Calculated properties

Q: What does r²SCAN give for ThSiTe [No. 139]?
A: The heat of formation is -1.02 eV per atom.

Q: What does AM05 give for Al2AsSb [R3m] (remark: doubtful: it includes the strain energy of another functional's geometry)?
A: The heat of formation is -0.22 eV per atom.